Ga2Al2Sb3As [C2]
functional: LDA
remark: doubtful: it includes the strain energy of another functional's geometry
ΔE relative to the Fmm2 configuration: -0.726 meV per atom

BiSb₃S₆, two-dimensional crystal, +0.8% biaxial strain in its plane
functional: MACE-MPA-0 (machine-learned potential)
remark: doubtful: it relaxed to a cell whose proportions differ from the given one's by over 8%
energy difference ΔE with respect to the unstrained lattice: 0.408 meV per atom
mean normal membrane stress (tension positive): 0.278 N/m

Ga3PAs2 [P63mc], +1.6% biaxial strain in the (10-10) plane
functional: PET-MAD-S 1.6 (machine-learned potential)
atomic volume: 22.5 A^3/atom

FeOCl-type TiNBr, -3% uniaxial strain along [001]
functional: vdW-DF-C09
calculated minimum direct energy gap: 0.509 eV

SbNbO4 [P-1], on the lattice of AsNbO4
functional: r2SCAN
calculated VBM–CBM gap: 2.70 eV
observed: unstrained SbNbO4 (Pna21): band gap = 3.1 eV (powder)

BaCaV2O7 [Immm]
functional: PBE+U
ΔEf: -2.79 eV atom⁻¹

trigonal Ru₂Ir [P3̄m1]
functional: PET-OMat-S (machine-learned potential)
ΔEf: 0.03 eV atom⁻¹

antifluorite Na₂Te, +2.4% uniaxial strain along [111], other dimensions held
functional: HSE06@PBE
calculated VBM–CBM gap: 2.62 eV

cubic diamond (C), +3.6% biaxial strain in the (001) plane, other dimensions held
functional: PBE
energy difference ΔE with respect to the unstrained lattice: 49.59 meV per atom
average in-plane stress (σxx + σyy)/2 (tensile > 0): 35.28 GPa

SnGeSe₂, two-dimensional crystal
functional: PW91
remark: doubtful: the k-points may have missed a band edge, or a crossing of bands
ionisation energy: 4.82 eV

BaSrHf2O6 [Imm2]
functional: HSE06@PBE
calculated minimum direct energy gap: 5.658 eV

trigonal HfZr₂VS₈ [P3m1]
functional: PBE
maximum atom-resolved spin moment: 1.149 μB

orthorhombic Hf₂SnGeO₈ [Immm], at 10 GPa
functional: r2SCAN
frequency of the lowest Γ-point optical mode (negative values denote imaginary frequencies): 18.43 cm-1

trigonal Si₃C₂Sn [P3m1], at 2 GPa
functional: rev-vdW-DF2
a-axis length: 3.070 Å
cell parameter along the c axis: 10.58 Å
volumetric mass density: 4.364 g/cm³
mean NN distance: 2.029 Å
shortest center-to-vertex distance in the C coordination polyhedron: 1.862 Å
d_max from C to its first coordination shell: 1.918 Å

tetragonal Li₂PbGeSe₄ [I4̄]
functional: PBEsol
ΔEf: -0.62 eV atom⁻¹

monoclinic LuZrPtAu₃ [Cm], at 16 GPa
functional: r2SCAN
Fermi-level density of states: 0.318 states/eV per atom